Relaxed structures from a DFT study of Cr on Cd's site in CdTe (F-43m)

They can include metastable forms and reference structures, such as a clean host or a free molecule. Learned potentials proposed many of the starting structures, and made any amorphous part.

A periodic cell (Cd107CrTe108, net moment 4 μB), relaxed in HSE06:
216
Lattice="0 0 19.6721 0 19.6724 0 -19.6724 0 0" pbc="T T T"
Cd -13.103 0 0
Cd -6.568 -0.001 0
Cr 0.001 -0.001 0
Cd -9.836 3.283 0
Cd -3.322 3.322 0.023
Cd -6.569 6.568 0.006
Cd 0 6.568 0
Cd -16.389 9.836 0
Cd -9.836 9.836 0
Cd -3.283 9.836 0
Cd -13.105 13.104 0.006
Cd 0 13.103 0
Cd -16.349 16.349 0.03
Cd -9.836 16.389 0
Te -18.034 1.632 1.506
Te -1.632 18.034 1.506
Te -11.47 1.641 1.642
Te -4.936 1.642 1.641
Te -14.736 4.935 1.645
Te -8.199 4.92 1.644
Te -1.643 4.936 1.641
Te -18.03 8.201 1.642
Te -11.471 8.2 1.645
Te -4.92 8.199 1.644
Te -14.751 11.472 1.644
Te -8.2 11.471 1.645
Te -1.641 11.47 1.642
Te -18.029 14.733 1.643
Te -4.935 14.736 1.645
Te -11.472 14.751 1.644
Te -14.733 18.029 1.643
Te -8.201 18.03 1.642
Cd -16.419 0.019 3.213
Cd -19.654 3.25 3.21
Cd -0.019 16.419 3.213
Cd -3.25 19.654 3.21
Cd -9.836 0 3.283
Cd -13.113 3.276 3.281
Cd -6.567 3.279 3.289
Cd -16.396 6.559 3.282
Cd -9.838 6.556 3.286
Cd -3.279 6.567 3.289
Cd -13.115 9.834 3.286
Cd -6.556 9.838 3.286
Cd 0 9.836 3.283
Cd -16.392 13.104 3.29
Cd -9.834 13.115 3.286
Cd -3.276 13.113 3.281
Cd -13.104 16.392 3.29
Cd -6.559 16.395 3.282
Te -14.775 1.631 4.891
Te -8.199 1.636 4.928
Te -1.627 1.627 4.87
Te -18.041 4.894 4.889
Te -11.476 4.914 4.925
Te -4.916 4.916 4.919
Te -14.757 8.195 4.926
Te -8.195 8.195 4.924
Te -1.636 8.199 4.928
Te -18.035 11.471 4.928
Te -11.477 11.476 4.925
Te -4.915 11.476 4.925
Te -14.755 14.755 4.92
Te -8.195 14.757 4.926
Te -1.631 14.775 4.891
Te -18.043 18.043 4.87
Te -11.471 18.035 4.928
Te -4.894 18.041 4.889
Cd -13.132 0.004 6.546
Cd 0.001 -0.001 6.532
Cd -16.399 3.273 6.544
Cd -3.262 3.262 6.529
Cd -19.667 6.538 6.545
Cd -0.004 13.132 6.546
Cd -16.41 16.41 6.53
Cd -3.273 16.399 6.544
Cd -6.538 19.667 6.544
Cd -9.84 3.274 6.568
Cd -13.119 6.553 6.564
Cd -6.554 6.554 6.562
Cd -16.397 9.831 6.569
Cd -9.836 9.836 6.561
Cd -3.274 9.84 6.568
Cd -13.118 13.118 6.562
Cd -6.553 13.119 6.563
Cd -9.831 16.397 6.569
Te -18.038 1.633 8.186
Te -11.488 1.633 8.198
Te -4.902 1.635 8.186
Te -14.763 4.908 8.194
Te -8.193 4.913 8.201
Te -1.636 4.902 8.186
Te -18.039 8.183 8.198
Te -11.477 8.195 8.199
Te -4.913 8.193 8.201
Te -14.759 11.479 8.202
Te -8.195 11.477 8.199
Te -1.633 11.488 8.198
Te -18.036 14.769 8.187
Te -11.479 14.759 8.202
Te -4.908 14.763 8.194
Te -14.769 18.036 8.187
Te -8.183 18.038 8.198
Te -1.633 18.038 8.186
Cd -16.404 0 9.836
Cd -9.837 -0.001 9.836
Cd -3.268 0 9.836
Cd -13.127 3.271 9.841
Cd -6.545 3.271 9.83
Cd 0 3.268 9.836
Cd -16.401 6.545 9.841
Cd -3.271 6.545 9.83
Cd -9.836 6.555 9.836
Cd -13.118 9.836 9.836
Cd -6.555 9.836 9.836
Cd 0.001 9.836 9.836
Cd -16.401 13.127 9.831
Cd -9.836 13.118 9.836
Cd -3.271 13.127 9.841
Cd -13.127 16.401 9.831
Cd -6.545 16.401 9.841
Cd 0 16.404 9.836
Te -14.769 1.635 11.486
Te -8.184 1.633 11.474
Te -1.633 1.633 11.487
Te -18.036 4.902 11.485
Te -11.479 4.913 11.471
Te -4.909 4.909 11.477
Te -14.759 8.193 11.471
Te -8.195 8.195 11.474
Te -1.633 8.184 11.474
Te -18.039 11.489 11.476
Te -11.477 11.477 11.474
Te -4.913 11.479 11.471
Te -14.764 14.764 11.479
Te -8.193 14.759 11.471
Te -1.636 14.769 11.486
Te -18.038 18.038 11.486
Te -11.489 18.039 11.476
Te -4.902 18.035 11.485
Cd -6.54 0.004 13.125
Cd 0 0 13.14
Cd -16.41 3.262 13.142
Cd -9.832 3.274 13.103
Cd -3.274 3.274 13.127
Cd -0.004 6.54 13.125
Cd -13.118 6.554 13.11
Cd -6.553 6.553 13.108
Cd -16.398 9.841 13.104
Cd -9.836 9.836 13.111
Cd -3.274 9.832 13.103
Cd -19.667 13.134 13.128
Cd -13.12 13.12 13.109
Cd -6.554 13.118 13.11
Cd -16.4 16.4 13.129
Cd -9.841 16.397 13.104
Cd -3.262 16.41 13.142
Cd -13.135 19.667 13.128
Te -11.472 1.636 14.745
Te -8.196 4.915 14.747
Te -18.035 8.199 14.745
Te -11.477 8.195 14.748
Te -4.915 8.196 14.746
Te -14.758 11.477 14.748
Te -8.196 11.477 14.748
Te -1.636 11.472 14.745
Te -11.477 14.758 14.748
Te -8.2 18.035 14.745
Te -18.045 1.629 14.802
Te -4.898 1.632 14.78
Te -14.755 4.916 14.753
Te -1.632 4.898 14.78
Te -18.042 14.779 14.785
Te -4.916 14.755 14.753
Te -14.779 18.042 14.785
Te -1.629 18.045 14.802
Cd -9.836 0 16.389
Cd -13.105 3.28 16.382
Cd -6.56 3.277 16.39
Cd -16.393 6.567 16.382
Cd -9.835 6.557 16.386
Cd -3.277 6.56 16.389
Cd -13.116 9.839 16.386
Cd -6.557 9.834 16.386
Cd 0 9.836 16.389
Cd -16.396 13.114 16.391
Cd -9.839 13.116 16.386
Cd -3.28 13.105 16.382
Cd -13.114 16.396 16.391
Cd -6.567 16.393 16.382
Cd -3.254 0.021 16.458
Cd -0.021 3.254 16.458
Cd -19.656 16.423 16.463
Cd -16.423 19.656 16.463
Te -14.734 1.643 18.031
Te -8.201 1.641 18.03
Te -18.029 4.937 18.03
Te -11.472 4.92 18.029
Te -4.936 4.936 18.026
Te -14.751 8.199 18.029
Te -8.2 8.2 18.027
Te -1.641 8.201 18.03
Te -18.031 11.47 18.03
Te -11.472 11.472 18.028
Te -4.92 11.472 18.029
Te -14.737 14.737 18.028
Te -1.643 14.734 18.031
Te -8.199 14.751 18.029
Te -11.47 18.03 18.03
Te -4.937 18.029 18.03
Te -1.636 1.636 18.161
Te -18.038 18.038 18.172
Cd -16.35 3.323 19.646
Cd -3.323 16.35 19.646
Cd -13.104 6.568 19.666
Cd -6.568 13.104 19.666

A periodic cell (Cd107CrTe108, charge +1, net moment 3 μB), relaxed in HSE06:
216
Lattice="0 0 19.6721 0 19.6724 0 -19.6724 0 0" pbc="T T T"
Cd -9.836 3.281 0
Cd -13.137 6.535 0.004
Cd -6.564 6.563 -0.001
Cd -16.39 9.834 0.002
Cd -9.842 9.841 0.004
Cd -3.282 9.835 0
Cd -19.666 13.091 0.007
Cd -13.123 13.122 0.004
Cd -6.536 13.136 0.004
Cd -9.834 16.39 0.002
Cd -13.092 19.665 0.007
Cd -16.382 16.38 0.056
Te -18.118 1.48 1.554
Te -11.47 1.639 1.642
Te -4.913 1.638 1.623
Te -14.797 4.874 1.63
Te -8.193 4.915 1.638
Te -1.639 4.916 1.624
Te -18.033 8.197 1.64
Te -11.484 8.181 1.633
Te -4.916 8.193 1.638
Te -14.748 11.468 1.64
Te -8.182 11.484 1.633
Te -1.64 11.469 1.643
Te -11.469 14.748 1.64
Te -4.874 14.796 1.63
Te -14.727 18.022 1.649
Te -8.197 18.033 1.64
Te -1.476 18.109 1.56
Te -18.022 14.724 1.651
Cd -3.245 0.031 3.244
Cd -0.034 3.247 3.245
Cd -13.12 3.271 3.274
Cd -6.557 3.28 3.28
Cd -16.399 6.551 3.273
Cd -9.838 6.554 3.277
Cd -3.281 6.559 3.281
Cd -13.109 9.826 3.281
Cd -6.555 9.837 3.277
Cd 0.002 9.834 3.283
Cd -16.374 13.091 3.299
Cd -9.827 13.11 3.281
Cd -3.272 13.118 3.274
Cd -19.617 16.38 3.29
Cd -13.093 16.375 3.298
Cd -6.552 16.399 3.274
Cd -16.388 19.618 3.284
Cd -9.834 19.67 3.282
Te -14.777 1.628 4.896
Te -8.19 1.635 4.915
Te -1.628 1.627 4.923
Te -18.043 4.873 4.875
Te -11.483 4.91 4.911
Te -4.915 4.914 4.915
Te -14.76 8.184 4.913
Te -8.197 8.195 4.912
Te -1.636 8.19 4.916
Te -18.032 11.468 4.925
Te -11.471 11.471 4.916
Te -4.911 11.482 4.911
Te -14.746 14.745 4.927
Te -8.185 14.76 4.913
Te -1.631 14.772 4.899
Te -18.023 18.022 4.945
Te -11.469 18.032 4.924
Te -4.873 18.042 4.875
Cd -19.669 6.535 6.536
Cd -19.669 13.123 6.55
Cd -13.125 19.669 6.547
Cd -6.535 19.668 6.535
Cd -16.399 3.271 6.553
Cd -9.839 3.274 6.554
Cd -3.283 3.282 6.56
Cd -13.116 6.552 6.556
Cd -6.559 6.559 6.555
Cd -16.392 9.826 6.563
Cd -9.834 9.833 6.558
Cd -3.275 9.839 6.554
Cd -13.105 13.105 6.567
Cd -6.553 13.116 6.557
Cd -16.375 16.375 6.58
Cd -9.827 16.392 6.563
Cd -3.272 16.399 6.554
Cd -19.666 19.665 6.58
Te -18.031 1.639 8.203
Te -11.484 1.634 8.188
Te -4.915 1.635 8.192
Te -14.762 4.91 8.19
Te -8.201 4.917 8.19
Te -1.636 4.914 8.192
Te -18.04 8.181 8.188
Te -11.479 8.194 8.194
Te -4.918 8.2 8.19
Te -14.756 11.471 8.201
Te -8.195 11.478 8.194
Te -1.635 11.483 8.19
Te -18.032 14.748 8.204
Te -11.471 14.756 8.201
Te -4.911 14.762 8.191
Te -14.748 18.032 8.204
Te -8.182 18.04 8.188
Te -1.639 18.03 8.203
Cd -3.282 0 9.837
Cd -13.119 3.274 9.833
Cd -6.563 3.277 9.828
Cd 0 3.281 9.837
Cd -16.396 6.554 9.834
Cd -9.839 6.557 9.834
Cd -3.278 6.563 9.828
Cd -19.669 9.841 9.831
Cd -13.114 9.833 9.839
Cd -6.557 9.838 9.834
Cd -16.392 13.11 9.845
Cd -9.834 13.114 9.839
Cd -3.275 13.119 9.834
Cd -13.11 16.392 9.846
Cd -6.555 16.396 9.835
Cd 0.002 16.39 9.839
Cd -16.39 19.67 9.838
Cd -9.842 19.669 9.831
Te -14.758 1.635 11.483
Te -8.201 1.638 11.471
Te -1.643 1.642 11.473
Te -18.035 4.915 11.48
Te -11.483 4.917 11.471
Te -4.924 4.923 11.464
Te -14.76 8.195 11.476
Te -8.201 8.2 11.471
Te -1.639 8.201 11.47
Te -18.04 11.484 11.49
Te -11.479 11.478 11.477
Te -4.918 11.483 11.472
Te -14.759 14.76 11.487
Te -8.196 14.76 11.476
Te -1.636 14.758 11.483
Te -18.033 18.033 11.476
Te -11.485 18.04 11.49
Te -4.915 18.035 11.48
Cd -6.562 0.001 13.111
Cd -0.002 0.002 13.098
Cd -16.392 3.28 13.115
Cd -9.844 3.278 13.109
Cd -3.287 3.286 13.099
Cd -13.118 6.559 13.113
Cd -6.563 6.562 13.11
Cd -0.001 6.563 13.108
Cd -16.395 9.837 13.117
Cd -9.839 9.838 13.115
Cd -3.278 9.844 13.109
Cd -19.669 13.136 13.137
Cd -13.116 13.116 13.119
Cd -6.559 13.118 13.113
Cd -16.399 16.399 13.121
Cd -9.837 16.396 13.118
Cd -3.28 16.393 13.116
Cd -13.137 19.668 13.137
Te -4.923 1.653 14.749
Te -8.208 4.923 14.748
Te -1.655 4.926 14.746
Te -4.924 8.208 14.748
Te -18.049 1.638 14.76
Te -11.481 1.635 14.757
Te -14.757 4.914 14.758
Te -18.034 8.193 14.756
Te -11.482 8.2 14.754
Te -14.761 11.481 14.761
Te -8.201 11.482 14.755
Te -1.636 11.48 14.757
Te -18.042 14.796 14.798
Te -11.482 14.762 14.761
Te -4.914 14.757 14.758
Te -14.797 18.042 14.799
Te -8.192 18.035 14.757
Te -1.637 18.049 14.76
Cd -16.428 0.031 16.427
Cd -9.836 0 16.391
Cd -3.302 0.005 16.371
Cd -13.112 3.282 16.39
Cd -6.574 3.286 16.385
Cd -0.002 3.309 16.365
Cd -16.391 6.559 16.391
Cd -9.844 6.563 16.394
Cd -3.287 6.574 16.385
Cd -13.118 9.839 16.397
Cd -6.564 9.844 16.394
Cd 0 9.835 16.39
Cd -16.398 13.118 16.4
Cd -9.838 13.119 16.397
Cd -3.283 13.111 16.39
Cd -13.119 16.398 16.401
Cd -6.557 16.393 16.392
Cd -0.032 16.424 16.426
Te -14.749 1.627 18.045
Te -8.2 1.642 18.03
Te -18.049 4.916 18.034
Te -11.481 4.915 18.036
Te -4.926 4.926 18.018
Te -14.757 8.19 18.036
Te -8.202 8.201 18.033
Te -1.643 8.2 18.029
Te -18.03 11.469 18.033
Te -11.483 11.483 18.037
Te -4.916 11.48 18.036
Te -1.628 14.747 18.045
Te -14.773 14.772 18.042
Te -8.19 14.758 18.036
Te -11.47 18.03 18.033
Te -4.912 18.049 18.035
Te -1.614 1.623 18.058
Te -18.112 18.109 18.195
Cr -0.058 0.051 19.613
Cd -16.428 3.247 19.638
Cd -3.247 16.425 19.64
Cd -6.575 0.003 19.67
Cd -3.306 3.308 19.67
Cd -0.003 6.576 19.67

A periodic cell (Cd107CrTe108, charge +1, net moment 3 μB), relaxed in HSE06:
216
Lattice="0 0 19.6721 0 19.6724 0 -19.6724 0 0" pbc="T T T"
Cd -6.583 0.006 0.002
Cd -9.837 3.284 0.002
Cd -3.349 3.348 0.031
Cd -13.134 6.539 0.003
Cd -6.574 6.574 0.007
Cd -0.006 6.583 0.002
Cd -16.388 9.834 0.003
Cd -9.838 9.838 0.008
Cd -3.284 9.837 0.002
Cd -19.665 13.088 0.006
Cd -13.104 13.103 0.009
Cd -6.538 13.134 0.004
Cd -9.834 16.388 0.003
Cd -13.087 19.665 0.006
Cd -16.328 16.328 0.055
Te -18.141 1.504 1.515
Te -1.504 18.143 1.514
Te -11.469 1.64 1.644
Te -4.938 1.649 1.635
Te -14.793 4.878 1.632
Te -8.2 4.921 1.643
Te -1.649 4.938 1.635
Te -18.032 8.201 1.643
Te -11.486 8.184 1.636
Te -4.921 8.2 1.643
Te -14.748 11.468 1.644
Te -8.184 11.486 1.636
Te -1.64 11.469 1.644
Te -18.02 14.723 1.646
Te -11.468 14.748 1.644
Te -4.878 14.794 1.632
Te -14.721 18.019 1.646
Te -8.201 18.032 1.643
Cd -3.25 0.041 3.231
Cd -0.04 3.251 3.231
Cd -19.627 16.41 3.244
Cd -16.407 19.627 3.245
Cd -9.836 -0.001 3.286
Cd -13.12 3.27 3.276
Cd -6.574 3.289 3.295
Cd -16.402 6.551 3.275
Cd -9.843 6.557 3.284
Cd -3.289 6.573 3.295
Cd -13.113 9.826 3.286
Cd -6.557 9.843 3.284
Cd 0.001 9.835 3.286
Cd -16.378 13.091 3.302
Cd -9.826 13.112 3.286
Cd -3.27 13.121 3.276
Cd -13.09 16.377 3.302
Cd -6.551 16.402 3.275
Te -14.792 1.624 4.879
Te -8.198 1.636 4.925
Te -1.632 1.632 4.915
Te -18.049 4.872 4.87
Te -11.486 4.909 4.916
Te -4.92 4.919 4.922
Te -14.763 8.184 4.916
Te -8.198 8.198 4.917
Te -1.636 8.197 4.925
Te -18.035 11.469 4.929
Te -11.473 11.473 4.919
Te -4.909 11.487 4.915
Te -14.748 14.748 4.926
Te -8.184 14.762 4.916
Te -1.623 14.793 4.878
Te -18.032 18.033 4.921
Te -11.469 18.034 4.929
Te -4.872 18.049 4.87
Cd -13.136 0 6.541
Cd -16.404 3.268 6.546
Cd -19.67 6.532 6.536
Cd 0 13.137 6.54
Cd -3.268 16.404 6.545
Cd -6.532 19.67 6.536
Cd -9.846 3.275 6.563
Cd -3.282 3.282 6.559
Cd -13.121 6.551 6.561
Cd -6.562 6.562 6.563
Cd -16.396 9.824 6.566
Cd -9.835 9.835 6.562
Cd -3.275 9.846 6.563
Cd -13.108 13.108 6.567
Cd -6.55 13.121 6.561
Cd -16.386 16.385 6.564
Cd -9.824 16.395 6.566
Cd -19.67 19.67 6.57
Te -18.034 1.638 8.199
Te -11.493 1.631 8.19
Te -4.912 1.636 8.194
Te -14.768 4.904 8.189
Te -8.201 4.915 8.196
Te -1.636 4.912 8.194
Te -18.042 8.177 8.19
Te -11.48 8.193 8.195
Te -4.916 8.201 8.196
Te -14.757 11.471 8.2
Te -8.193 11.48 8.195
Te -1.631 11.493 8.19
Te -18.035 14.757 8.198
Te -11.471 14.757 8.2
Te -4.904 14.768 8.188
Te -14.758 18.035 8.198
Te -8.177 18.042 8.19
Te -1.638 18.034 8.199
Cd -16.395 -0.002 9.839
Cd -9.838 -0.001 9.83
Cd -3.277 0.001 9.839
Cd -13.127 3.271 9.837
Cd -6.56 3.276 9.832
Cd -0.001 3.277 9.839
Cd -16.401 6.546 9.837
Cd -9.84 6.557 9.836
Cd -3.277 6.56 9.832
Cd -13.116 9.832 9.838
Cd -6.557 9.84 9.836
Cd 0.001 9.838 9.83
Cd -16.396 13.113 9.838
Cd -9.832 13.116 9.838
Cd -3.272 13.127 9.837
Cd -13.114 16.395 9.837
Cd -6.546 16.4 9.837
Cd 0.001 16.395 9.839
Te -14.765 1.634 11.488
Te -8.194 1.635 11.476
Te -1.639 1.639 11.48
Te -18.037 4.907 11.487
Te -11.484 4.913 11.471
Te -4.918 4.918 11.472
Te -14.761 8.19 11.472
Te -8.199 8.199 11.472
Te -1.635 8.194 11.476
Te -18.039 11.483 11.483
Te -11.476 11.476 11.474
Te -4.913 11.484 11.471
Te -14.758 14.758 11.479
Te -8.19 14.761 11.472
Te -1.635 14.765 11.488
Te -18.035 18.034 11.482
Te -11.483 18.039 11.483
Te -4.907 18.037 11.487
Cd -6.55 0.004 13.121
Cd -0.001 0.001 13.111
Cd -16.402 3.271 13.13
Cd -9.842 3.276 13.107
Cd -3.282 3.282 13.11
Cd -0.005 6.549 13.121
Cd -13.119 6.555 13.111
Cd -6.56 6.56 13.11
Cd -16.397 9.834 13.11
Cd -9.837 9.837 13.114
Cd -3.276 9.842 13.107
Cd -19.667 13.133 13.131
Cd -13.115 13.114 13.113
Cd -6.555 13.119 13.112
Cd -16.395 16.395 13.116
Cd -9.834 16.397 13.109
Cd -3.271 16.402 13.131
Cd -13.132 19.667 13.13
Te -8.206 4.92 14.747
Te -4.92 8.206 14.747
Te -18.05 1.627 14.786
Te -11.48 1.635 14.754
Te -4.906 1.647 14.772
Te -14.759 4.913 14.759
Te -1.647 4.905 14.772
Te -18.037 8.193 14.754
Te -11.481 8.196 14.751
Te -14.757 11.473 14.752
Te -8.195 11.48 14.751
Te -1.635 11.48 14.754
Te -18.033 14.783 14.79
Te -11.473 14.756 14.752
Te -4.913 14.759 14.759
Te -14.783 18.033 14.789
Te -8.193 18.036 14.754
Te -1.627 18.05 14.787
Cd -16.409 0.009 16.429
Cd -9.836 0 16.389
Cd -3.284 0.004 16.41
Cd -13.109 3.282 16.387
Cd -6.574 3.284 16.388
Cd -0.004 3.283 16.411
Cd -16.391 6.563 16.388
Cd -9.842 6.56 16.392
Cd -3.284 6.573 16.388
Cd -13.116 9.834 16.393
Cd -6.56 9.843 16.392
Cd 0 9.836 16.389
Cd -16.393 13.106 16.393
Cd -9.834 13.116 16.394
Cd -3.281 13.11 16.388
Cd -13.106 16.392 16.393
Cd -6.563 16.392 16.388
Cd -0.008 16.41 16.43
Te -14.742 1.626 18.042
Te -8.205 1.644 18.03
Te -18.048 4.926 18.038
Te -11.48 4.916 18.036
Te -4.943 4.943 18.018
Te -14.756 8.191 18.036
Te -8.204 8.204 18.03
Te -1.645 8.204 18.03
Te -18.028 11.467 18.031
Te -11.473 11.473 18.032
Te -4.916 11.481 18.036
Te -14.739 14.739 18.027
Te -1.625 14.743 18.042
Te -8.191 14.756 18.036
Te -11.466 18.028 18.031
Te -4.926 18.048 18.038
Te -1.641 1.64 18.149
Te -18.047 18.048 18.196
Cr -0.013 0.016 19.551
Cd -16.412 3.26 19.627
Cd -3.26 16.414 19.627

A periodic cell (Cd107CrTe108, charge -1, net moment 5 μB), relaxed in HSE06:
216
Lattice="0 0 19.6721 0 19.6724 0 -19.6724 0 0" pbc="T T T"
Cd -13.138 0 0
Cd -6.535 0 0
Cr 0.001 -0.001 0.001
Cd -16.423 3.25 0.041
Cd -9.836 3.274 0
Cd 0 6.535 0
Cd -13.117 6.556 0.001
Cd -6.555 6.555 -0.001
Cd -16.399 9.837 0
Cd -9.836 9.836 0
Cd -3.274 9.836 0
Cd -13.117 13.117 -0.002
Cd -6.556 13.117 0.001
Cd 0 13.138 0
Cd -9.837 16.399 0
Cd -3.249 16.423 0.041
Te -18.068 1.605 1.604
Te -11.48 1.638 1.638
Te -4.903 1.639 1.639
Te -14.751 4.921 1.638
Te -8.195 4.916 1.64
Te -1.639 4.903 1.639
Te -18.035 8.193 1.638
Te -11.474 8.198 1.64
Te -4.916 8.195 1.64
Te -14.757 11.477 1.64
Te -8.198 11.474 1.64
Te -1.638 11.48 1.638
Te -18.034 14.77 1.639
Te -11.477 14.757 1.64
Te -4.921 14.752 1.638
Te -14.77 18.034 1.639
Te -8.193 18.035 1.638
Te -1.605 18.068 1.604
Cd -16.424 0.042 3.248
Cd -19.632 3.249 3.249
Cd -0.042 16.424 3.248
Cd -3.249 19.632 3.249
Cd -9.837 0 3.274
Cd -13.121 3.279 3.279
Cd -6.545 3.268 3.268
Cd -3.268 6.545 3.268
Cd -16.394 6.552 3.279
Cd -9.835 6.555 3.277
Cd -13.118 9.838 3.276
Cd -6.555 9.835 3.277
Cd 0 9.837 3.274
Cd -16.406 13.129 3.267
Cd -9.838 13.118 3.276
Cd -3.279 13.122 3.279
Cd -13.129 16.406 3.267
Cd -6.552 16.394 3.279
Te -14.752 1.638 4.921
Te -8.196 1.64 4.916
Te -1.639 1.639 4.903
Te -18.034 4.921 4.921
Te -11.474 4.919 4.919
Te -4.916 4.916 4.917
Te -14.754 8.198 4.919
Te -8.196 8.196 4.918
Te -1.64 8.196 4.916
Te -18.033 11.477 4.916
Te -11.476 11.476 4.918
Te -4.919 11.474 4.919
Te -14.756 14.756 4.916
Te -8.198 14.754 4.919
Te -1.638 14.752 4.921
Te -18.034 18.034 4.903
Te -11.477 18.033 4.916
Te -4.921 18.035 4.921
Cd 0 0 6.535
Cd -3.268 3.268 6.544
Cd -16.405 16.405 6.544
Cd -13.117 0.002 6.555
Cd -6.556 -0.001 6.556
Cd -16.394 3.279 6.551
Cd -9.835 3.277 6.555
Cd -13.116 6.557 6.556
Cd -6.554 6.554 6.553
Cd 0.001 6.556 6.556
Cd -16.396 9.838 6.554
Cd -9.837 9.837 6.555
Cd -3.277 9.835 6.555
Cd -13.12 13.12 6.553
Cd -6.557 13.116 6.556
Cd -0.002 13.117 6.555
Cd -9.838 16.396 6.554
Cd -3.279 16.394 6.551
Te -18.035 1.638 8.193
Te -11.474 1.64 8.198
Te -4.916 1.64 8.196
Te -14.754 4.919 8.198
Te -8.196 4.918 8.197
Te -1.64 4.916 8.196
Te -18.033 8.198 8.198
Te -11.475 8.197 8.197
Te -4.918 8.196 8.197
Te -14.754 11.476 8.196
Te -8.197 11.475 8.197
Te -1.64 11.474 8.198
Te -18.032 14.757 8.196
Te -11.476 14.754 8.196
Te -4.919 14.754 8.198
Te -14.757 18.032 8.196
Te -8.198 18.033 8.198
Te -1.638 18.035 8.193
Cd -16.399 0 9.836
Cd -9.836 0.001 9.836
Cd -3.274 0 9.836
Cd -13.118 3.277 9.837
Cd -6.555 3.277 9.835
Cd 0 3.274 9.836
Cd -16.396 6.555 9.837
Cd -9.836 6.556 9.836
Cd -3.277 6.555 9.835
Cd -13.117 9.837 9.836
Cd -6.556 9.836 9.836
Cd -0.001 9.836 9.836
Cd -16.396 13.118 9.835
Cd -9.837 13.117 9.836
Cd -3.277 13.118 9.837
Cd -13.118 16.396 9.835
Cd -6.555 16.396 9.837
Cd 0 16.399 9.836
Te -14.756 1.64 11.477
Te -8.197 1.64 11.475
Te -1.637 1.637 11.48
Te -18.032 4.916 11.477
Te -11.476 4.918 11.476
Te -4.918 4.918 11.475
Te -14.754 8.196 11.476
Te -8.197 8.197 11.476
Te -1.64 8.197 11.475
Te -18.033 11.475 11.475
Te -11.475 11.475 11.475
Te -4.918 11.476 11.476
Te -14.754 14.754 11.474
Te -8.196 14.754 11.476
Te -1.64 14.756 11.477
Te -18.035 18.035 11.48
Te -11.474 18.033 11.475
Te -4.916 18.032 11.477
Cd -13.117 -0.001 13.117
Cd -6.555 0.001 13.117
Cd 0 0 13.137
Cd -16.404 3.268 13.128
Cd -9.837 3.277 13.118
Cd -3.278 3.278 13.122
Cd -13.119 6.554 13.119
Cd -6.556 6.556 13.116
Cd -0.001 6.555 13.117
Cd -16.396 9.835 13.117
Cd -9.836 9.836 13.117
Cd -3.277 9.837 13.118
Cd -13.116 13.116 13.116
Cd -6.554 13.119 13.119
Cd 0.001 13.117 13.117
Cd -16.394 16.394 13.121
Cd -9.835 16.396 13.117
Cd -3.268 16.405 13.128
Te -18.033 1.639 14.769
Te -11.476 1.64 14.757
Te -4.92 1.637 14.753
Te -14.756 4.916 14.756
Te -8.197 4.918 14.754
Te -1.637 4.92 14.752
Te -18.032 8.196 14.757
Te -11.476 8.196 14.755
Te -4.918 8.197 14.754
Te -14.754 11.474 14.754
Te -8.196 11.476 14.755
Te -1.64 11.476 14.757
Te -18.034 14.751 14.751
Te -11.474 14.754 14.754
Te -4.916 14.756 14.756
Te -14.751 18.035 14.751
Te -8.196 18.032 14.757
Te -1.639 18.033 14.769
Cd -9.836 0 16.399
Cd -3.248 0.041 16.425
Cd -0.041 3.248 16.424
Cd -13.128 3.268 16.404
Cd -6.551 3.278 16.394
Cd -16.405 6.545 16.404
Cd -9.838 6.555 16.396
Cd -3.278 6.551 16.394
Cd -13.118 9.835 16.395
Cd -6.555 9.838 16.395
Cd 0 9.836 16.399
Cd -16.394 13.122 16.393
Cd -9.835 13.118 16.395
Cd -3.268 13.128 16.404
Cd -19.632 16.424 16.423
Cd -13.122 16.394 16.393
Cd -6.545 16.405 16.404
Cd -16.424 19.632 16.423
Te -14.769 1.639 18.033
Te -8.192 1.637 18.035
Te -18.033 4.903 18.034
Te -11.477 4.916 18.032
Te -4.92 4.92 18.035
Te -14.756 8.196 18.032
Te -8.197 8.197 18.033
Te -1.637 8.192 18.035
Te -18.035 11.48 18.035
Te -11.474 11.475 18.032
Te -4.916 11.477 18.032
Te -14.752 14.752 18.034
Te -8.196 14.756 18.032
Te -1.639 14.769 18.033
Te -11.48 18.035 18.035
Te -4.903 18.033 18.034
Te -1.602 1.603 18.07
Te -18.069 18.069 18.068
Cd -3.248 3.248 19.631
Cd -16.424 16.424 19.631
